First-principles data

We ran r2SCAN+rVV10 on BiICl4 (C2/c) and found that its layer ionisation energy is 7.23 eV, its layer electron affinity is 4.50 eV, its layer thickness between outermost nuclei is 6.55 Å, its layer spacing in the crystal is 9.92 Å and its shortest contact between layers is 3.64 Å.
When the (101) surface of Y2GaTe (Cmcm) (ending in Y2GaTe over Y2GaTe) is calculated with r2SCAN+rVV10, the tensile surface stress averaged over directions is 1.2 N/m.